First-principles data

compound; space group; method; result
CaMgMnO₄F; C2/c; r²SCAN + spin-orbit coupling; Mn orbital moment for magnetization along [1 0 −0.44] -0.020 μB
CrMn2FeN; P4/mmm; r²SCAN + spin-orbit coupling; m_L(Fe) with spins along the a direction 0.067 μB